Calculated properties

K2CuBr2Cl in Cmcm, no. 63 | r2SCAN+rVV10 shifted to the HSE06 gap | direct absorption onset at α = 1 μm⁻¹: 3.94 eV | calculated energy difference ΔE (absorption onset minus band gap): 0.69 eV | direct absorption onset at α = 10 μm⁻¹: 5.18 eV | coefficient of direct absorption for 589 nm light: 0.00 per μm | η_max of an ideal 0.5 μm thick solar cell (direct transitions only): 0.6 %
TlCu2ICl2 in P2_1/m, no. 11 | r2SCAN+rVV10 shifted to the HSE06 gap | direct absorption onset at α = 1 μm⁻¹: 3.66 eV | calculated energy difference ΔE (absorption onset minus band gap): 0.35 eV | direct absorption onset at α = 10 μm⁻¹: 3.93 eV | coefficient of direct absorption for 589 nm light: 0.00 per μm | η_max of an ideal 0.5 μm thick solar cell (direct transitions only): 1.0 %
lead titanium oxide (PbTiO3) in C2/m, no. 12 | r2SCAN+rVV10 shifted to the HSE06 gap | direct absorption onset at α = 1 μm⁻¹: 3.70 eV | calculated energy difference ΔE (absorption onset minus band gap): 0.18 eV | direct absorption onset at α = 10 μm⁻¹: 3.86 eV | coefficient of direct absorption for 589 nm light: 0.00 per μm | η_max of an ideal 0.5 μm thick solar cell (direct transitions only): 0.5 %
Rb3K2NaBr6 in C2/m, no. 12 | r2SCAN+rVV10 shifted to the HSE06 gap | direct absorption onset at α = 1 μm⁻¹: 5.49 eV | calculated energy difference ΔE (absorption onset minus band gap): 0.02 eV | direct absorption onset at α = 10 μm⁻¹: 6.26 eV | coefficient of direct absorption for 589 nm light: 0.00 per μm | η_max of an ideal 0.5 μm thick solar cell (direct transitions only): 0.0 %
C8H5LiO4 in P21/c | r2SCAN+rVV10 shifted to the HSE06 gap | direct absorption onset at α = 1 μm⁻¹: 4.36 eV | calculated energy difference ΔE (absorption onset minus band gap): 0.13 eV | direct absorption onset at α = 10 μm⁻¹: 4.48 eV | coefficient of direct absorption for 589 nm light: 0.00 per μm | η_max of an ideal 0.5 μm thick solar cell (direct transitions only): 0.0 %
CsAgYCl5 in C2/c, no. 15 | r2SCAN+rVV10 shifted to the HSE06 gap | direct absorption onset at α = 1 μm⁻¹: 5.09 eV | calculated energy difference ΔE (absorption onset minus band gap): 0.29 eV | direct absorption onset at α = 10 μm⁻¹: 5.63 eV | coefficient of direct absorption for 589 nm light: 0.00 per μm | η_max of an ideal 0.5 μm thick solar cell (direct transitions only): 0.0 %
C18H48GeSi4 in R3, no. 146 | r2SCAN+rVV10 shifted to the HSE06 gap | direct absorption onset at α = 1 μm⁻¹: 5.90 eV | calculated energy difference ΔE (absorption onset minus band gap): 0.13 eV | direct absorption onset at α = 10 μm⁻¹: 6.24 eV | coefficient of direct absorption for 589 nm light: 0.00 per μm | η_max of an ideal 0.5 μm thick solar cell (direct transitions only): 0.0 %
Ac6NpO12 in R-3, no. 148 | r2SCAN shifted to the HSE06 gap | direct absorption onset at α = 1 μm⁻¹: 4.06 eV | calculated energy difference ΔE (absorption onset minus band gap): 0.39 eV | direct absorption onset at α = 10 μm⁻¹: 4.62 eV | coefficient of direct absorption for 589 nm light: 0.00 per μm | η_max of an ideal 0.5 μm thick solar cell (direct transitions only): 0.0 %
ZnMnF5 in P2_1/c, no. 14 | r2SCAN+U shifted to the HSE06 gap | direct absorption onset at α = 1 μm⁻¹: 3.95 eV | calculated energy difference ΔE (absorption onset minus band gap): 0.06 eV | direct absorption onset at α = 10 μm⁻¹: 5.42 eV | coefficient of direct absorption for 589 nm light: 0.00 per μm | η_max of an ideal 0.5 μm thick solar cell (direct transitions only): 0.0 %
C22H24N2O18 in P-1 | r2SCAN+rVV10 shifted to the HSE06 gap | direct absorption onset at α = 1 μm⁻¹: 4.15 eV | calculated energy difference ΔE (absorption onset minus band gap): 0.00 eV | direct absorption onset at α = 10 μm⁻¹: 4.17 eV | coefficient of direct absorption for 589 nm light: 0.00 per μm | η_max of an ideal 0.5 μm thick solar cell (direct transitions only): 0.0 %
Cs2VF4 in I4/mmm, no. 139 | r2SCAN+U shifted to the HSE06 gap | direct absorption onset at α = 1 μm⁻¹: 4.38 eV | calculated energy difference ΔE (absorption onset minus band gap): 0.72 eV | direct absorption onset at α = 10 μm⁻¹: 5.73 eV | coefficient of direct absorption for 589 nm light: 0.00 per μm | η_max of an ideal 0.5 μm thick solar cell (direct transitions only): 0.0 %
LiRaGaF6 in P312, no. 149 | r2SCAN shifted to the HSE06 gap | direct absorption onset at α = 1 μm⁻¹: 8.55 eV | calculated energy difference ΔE (absorption onset minus band gap): 0.35 eV | direct absorption onset at α = 10 μm⁻¹: 9.14 eV | coefficient of direct absorption for 589 nm light: 0.00 per μm | η_max of an ideal 0.5 μm thick solar cell (direct transitions only): 0.0 %
Sr2Cu(HSeO3)2(SeO3)2 in P-1, no. 2 | r2SCAN shifted to the HSE06 gap | direct absorption onset at α = 1 μm⁻¹: 4.17 eV | calculated energy difference ΔE (absorption onset minus band gap): 0.06 eV | direct absorption onset at α = 10 μm⁻¹: 4.17 eV | coefficient of direct absorption for 589 nm light: 0.00 per μm | η_max of an ideal 0.5 μm thick solar cell (direct transitions only): 0.0 %
Fr3LuF6 in I4/m, no. 87 | r2SCAN shifted to the HSE06 gap | direct absorption onset at α = 1 μm⁻¹: 7.67 eV | calculated energy difference ΔE (absorption onset minus band gap): 0.43 eV | direct absorption onset at α = 10 μm⁻¹: 9.57 eV | coefficient of direct absorption for 589 nm light: 0.00 per μm | η_max of an ideal 0.5 μm thick solar cell (direct transitions only): 0.0 %
RhPCl2 in P3m1, no. 156 | r2SCAN+rVV10 shifted to the HSE06 gap | direct absorption onset at α = 1 μm⁻¹: 3.32 eV | calculated energy difference ΔE (absorption onset minus band gap): 0.42 eV | direct absorption onset at α = 10 μm⁻¹: 3.39 eV | coefficient of direct absorption for 589 nm light: 0.00 per μm | η_max of an ideal 0.5 μm thick solar cell (direct transitions only): 1.8 %
gadolinium titanate (Gd2Ti2O7) in Cmc2_1, no. 36 | r2SCAN shifted to the HSE06 gap | direct absorption onset at α = 1 μm⁻¹: 5.05 eV | calculated energy difference ΔE (absorption onset minus band gap): 0.27 eV | direct absorption onset at α = 10 μm⁻¹: 5.36 eV | coefficient of direct absorption for 589 nm light: 0.00 per μm | η_max of an ideal 0.5 μm thick solar cell (direct transitions only): 0.0 %